Calculated properties

a-InGaZnO (In:Ga:Zn = 2:1:2), Zn atom (bonded to 4 O at 1.90 to 2.17 Å), defect-free, quenched sample 7 | HSE06 on r²SCAN geometries (remark: such values missed their lab check; a learned potential made the glass) | ⁶⁷Zn C_Q: 21.4 MHz
a-GaZnO (Ga:Zn = 1:2), Zn atom (bonded to 3 O at 1.83 to 1.94 Å), defect-free, quenched sample 4 | r2SCAN (remark: such values missed their lab check; a learned potential made the glass) | ⁶⁷Zn C_Q: 53.3 MHz | quadrupolar asymmetry: 0.44
amorphous In-Ga-Zn oxide (In:Ga:Zn = 1:3:6), Zn atom (bonded to 4 O; 2.69 Å from the defect) at interstitial H (charge -1; as a hydroxyl; nearest metals Zn at 2.4 Å, In at 2.6 Å, Ga at 2.6 Å, Ga at 2.6 Å and Zn at 2.7 Å) | HSE06 on r²SCAN geometries (remark: such values missed their lab check; a learned potential made the glass; metals trap two of the electrons, and in HSE06 such forms are almost never as stable as charge +1; the sign means little, as η is near 1) | ⁶⁷Zn C_Q: 14.2 MHz
a-GaZnO (Ga:Zn = 1:5), Zn atom (bonded to 4 O; 3.98 Å from the defect) at an O vacancy (charge 0; the missing O was bonded to 2 Ga and 1 Zn; nearest metals Ga at 1.6 Å, Ga at 1.8 Å, Zn at 2.5 Å, Zn at 3.0 Å and Zn at 3.4 Å) | HSE06 on r²SCAN geometries (remark: such values missed their lab check; a learned potential made the glass; the sign means little, as η is near 1) | ⁶⁷Zn C_Q: 7.9 MHz
a-InZnO (In:Zn = 1:2), Zn atom (bonded to 4 O; 3.71 Å from the defect) at an O vacancy holding one H (charge +1; as H on metal; the missing O was bonded to 4 Zn; nearest metals Zn at 1.9 Å, Zn at 1.9 Å, Zn at 2.0 Å, Zn at 2.5 Å and Zn at 3.5 Å) | HSE06 on r²SCAN geometries (remark: such values missed their lab check; a learned potential made the glass) | ⁶⁷Zn C_Q: 17.6 MHz
a-InZnO (In:Zn = 1:3), Zn atom (bonded to 4 O; 3.88 Å from the defect) at interstitial H (charge +1; as a hydroxyl; nearest metals Zn at 2.4 Å, Zn at 2.4 Å, Zn at 2.5 Å, Zn at 2.5 Å and In at 3.0 Å) | r2SCAN (remark: such values missed their lab check; a learned potential made the glass; includes a lasting rearrangement of the glass) | ⁶⁷Zn C_Q: -19.3 MHz | quadrupolar asymmetry: 0.32
a-GaZnO (Ga:Zn = 2:1), Zn atom (bonded to 3 O; to 4 O without the defect; 2.14 Å from the defect) at an O vacancy with two H 3.4 and 5.8 Å away (charge +2; as one H on metal and a hydroxyl; the missing O was bonded to 2 Ga and 1 Zn; the metals nearest to the vacant site are Ga at 1.7 Å, Ga at 2.0 Å, Zn at 2.2 Å, Ga at 3.3 Å and Zn at 3.4 Å) | LAK on r²SCAN geometries (remark: such values missed their lab check; a learned potential made the glass; includes a lasting rearrangement of the glass) | ⁶⁷Zn C_Q: 52.3 MHz
a-GaZnO (Ga:Zn = 1:1), Zn atom (bonded to 4 O; 2.42 Å from the defect) at interstitial H (charge +1; as a hydroxyl; nearest metals Zn at 2.4 Å, Zn at 2.4 Å, Zn at 2.6 Å, Ga at 2.7 Å and Zn at 2.7 Å) | r2SCAN (remark: such values missed their lab check; a learned potential made the glass; includes a lasting rearrangement of the glass) | ⁶⁷Zn C_Q: 15.6 MHz | quadrupolar asymmetry: 0.59
a-InZnO (In:Zn = 1:1), Zn atom (bonded to 4 O at 1.98 to 2.09 Å), defect-free, quenched sample 6 | r2SCAN (remark: such values missed their lab check; a learned potential made the glass) | ⁶⁷Zn C_Q: 25.1 MHz | quadrupolar asymmetry: 0.64
amorphous In-Ga-Zn oxide (In:Ga:Zn = 5:1:6), Zn atom (bonded to 4 O; to 5 O without the defect; 2.85 Å from the defect) at an O vacancy with one H 3.3 Å away (charge -1; as H on metal; the missing O was bonded to 2 In and 2 Zn; the metals nearest to the vacant site are In at 1.6 Å, Zn at 1.8 Å, Zn at 2.0 Å, Zn at 2.3 Å and Zn at 3.6 Å) | r2SCAN (remark: such values missed their lab check; a learned potential made the glass; it may ionize in a larger cell; metals trap two of the electrons, and in HSE06 such forms are almost never as stable as charge +1; the sign means little, as η is near 1) | ⁶⁷Zn C_Q: -13.9 MHz | quadrupolar asymmetry: 0.92
melt-quenched amorphous InGaZnO<sub>4</sub> (quench rate 3 K/ps), Zn atom (neighbours O at 1.89, 2.00 and 2.07 Å; H at 1.56 Å; nearest metal Zn at 2.71 Å; 1.56 Å from the defect) at an O vacancy holding one H (charge -1; as H on metal; the missing O was bonded to 2 In and 1 Zn; nearest metals In at 1.8 Å, In at 1.9 Å, Zn at 2.2 Å, Ga at 3.3 Å and Zn at 3.5 Å) | r2SCAN (remark: such values missed their lab check; a learned potential made the glass; it may ionize in a larger cell; metals trap two of the electrons, and in HSE06 such forms are almost never as stable as charge +1; the sign means little, as η is near 1) | ⁶⁷Zn C_Q: -19.7 MHz | quadrupolar asymmetry: 0.92
amorphous In-Zn oxide (In:Zn = 1:5), Zn atom (bonded to 4 O; 3.22 Å from the defect) at an O vacancy holding one H (charge +1; as H on metal; the missing O was bonded to 1 In and 3 Zn; nearest metals Zn at 2.0 Å, Zn at 2.2 Å, In at 2.6 Å, Zn at 2.7 Å and Zn at 3.2 Å) | r2SCAN (remark: such values missed their lab check; a learned potential made the glass) | ⁶⁷Zn C_Q: 16.6 MHz | quadrupolar asymmetry: 0.68
a-InGaZnO (In:Ga:Zn = 1:3:2), Zn atom (bonded to 4 O; 3.20 Å from the defect) at an O vacancy (charge +2; the missing O was bonded to 2 In and 1 Ga; nearest metals In at 2.2 Å, Ga at 2.8 Å, In at 3.0 Å, Zn at 3.2 Å and Ga at 3.3 Å) | LAK on r²SCAN geometries (remark: such values missed their lab check; a learned potential made the glass) | ⁶⁷Zn C_Q: 31.1 MHz
amorphous In-Ga-Zn oxide (In:Ga:Zn = 2:1:3), Zn atom (bonded to 4 O; 3.70 Å from the defect) at an O vacancy (charge 0; the missing O was bonded to 2 In and 2 Zn; nearest metals In at 1.3 Å, Zn at 2.1 Å, In at 2.4 Å, Zn at 3.1 Å and Zn at 3.1 Å) | r2SCAN (remark: such values missed their lab check; a learned potential made the glass) | ⁶⁷Zn C_Q: 29.9 MHz | quadrupolar asymmetry: 0.12
amorphous In-Ga-Zn oxide (In:Ga:Zn = 1:2:1), Zn atom (bonded to 4 O at 1.93 to 2.12 Å), defect-free, quenched sample 6 | HSE06 on r²SCAN geometries (remark: such values missed their lab check; a learned potential made the glass) | ⁶⁷Zn C_Q: 41.5 MHz
a-InGaZnO (In:Ga:Zn = 1:4:1), Zn atom (bonded to 4 O; 3.31 Å from the defect) at interstitial H (charge -1; as H on metal; nearest metals Ga at 1.6 Å, Zn at 2.7 Å, Ga at 3.1 Å, Ga at 3.2 Å and Zn at 3.3 Å) | r2SCAN (remark: such values missed their lab check; a learned potential made the glass; usually not the lowest form at this charge) | ⁶⁷Zn C_Q: 12.8 MHz | quadrupolar asymmetry: 0.54